r²SCAN run on Ta5Ge3 (I4/mcm, #140) finished: shear modulus = 119 GPa, Young's modulus = 301 GPa
r2SCAN+rVV10 run on SrCu (Pm-3m, #221), (221)-oriented surface finished: surface energy = 0.61 J/m2
r²SCAN run on ErFe3Ge2 (P63/mmc) finished: volume = 15.6 Å³/atom
r²SCAN run on Zn3Al2SeS5 (R3, #146), (10-10)-oriented surface finished: surface energy = 0.61 J/m2
r²SCAN run on Sr5CaNb36O96 (C2) finished: density = 4.99 g/cm³, energy above competing phases = 17 meV/atom, cohesive energy = 6.70 eV/atom
r²SCAN run on ZrFe6Sn6 (P6/mmm), (11-20) surface finished: work function = 4.08 eV
r2SCAN+U run on Na2CoP2O7 (P-421m, #113) finished: magnetic moment = 0.00 μB/atom
r2SCAN+U run on dittmarite-type KMnPO4·H2O finished: magnetic moment = 0.00 μB/atom
r²SCAN run on FeCo2Al4 (I4/mmm, #139), (110)-oriented surface finished: surface energy = 2.06 J/m2
r2SCAN+rVV10 run on CNSOF5 (P-1, #2), (10-1)-oriented surface finished: surface energy = 0.12 J/m2
r²SCAN run on Ti5Si2Sb (I4/mcm, #140) finished: volume = 16.4 Å³/atom
r²SCAN run on Nb3Ni2 (I4/mmm) finished: bulk modulus = 192 GPa
r²SCAN run on HfNb2Re (Immm, #71), (001)-oriented surface finished: surface energy = 2.59 J/m2
r2SCANh run on InGa11Al4P16 (I-42m) finished: calculated band gap = 2.34 eV
r²SCAN run on Ca5Ni17Ge8 (Amm2, #38), (001)-oriented surface, without spin polarization finished: surface energy = 1.28 J/m2
r²SCAN run on Ho5S7 (C2/m, #12) (remark: 4f moments left out) finished: magnetic moment = 0.00 μB/atom
r²SCAN run on La2Ni4Ge3As (P4mm) finished: bulk modulus = 113 GPa
r2SCAN+U, scaled to measurement run on Ca2Sn3O8 (C2/m, #12) finished: energy of Mn²⁺'s emission from r2SCAN+U = 2.03 eV
r²SCAN run on Sc2CrF9 (P-3m1, #164) finished: bulk modulus = 106 GPa
r2SCAN+rVV10 run on DyMg4O(BO3)3 (Cm, #8), (010)-oriented surface (remark: from the mean of two faces 1.0 eV apart; a learned potential puts a cut that couldn't be used 0.33 J/m² lower; the crystal distorts in a learned potential; 4f levels left out) finished: semilocal electron affinity = 2.29 eV, semilocal ionisation energy = 7.17 eV
r2SCAN+rVV10 run on alpha-NaAlO2 (R-3m), no spin finished: formation energy = -2.84 eV/atom [expt.: NaAlO2 (Pna21): formation enthalpy -1133 kJ/mol (298 K)]
r2SCAN+rVV10 run on Li2C2O4 (P21/c) finished: density = 2.28 g/cm³, energy above competing phases = 53 meV/atom, cohesive energy = 5.50 eV/atom
r2SCAN+D4 run on ZrTa2Se6 (C2/m, #12) finished: shear modulus = 25 GPa, Young's modulus = 60 GPa
r²SCAN run on Hf3TiN2 (C2/m) finished: magnetic moment = 0.00 μB/atom